{"formula": "RhPd4", "sg": "R-3m", "case": "neutral Pd vacancy (next to 9 Pd and 3 Rh), 35-atom cell, Pd-rich", "xc": "r2SCAN", "defect formation energy [eV]": 1.2}
{"formula": "H2INa", "sg": "P21/m", "case": "2D sheet, N = 2 layers", "xc": "r2SCAN+D3(BJ)", "E_vac − E_VBM [eV]": 6.2}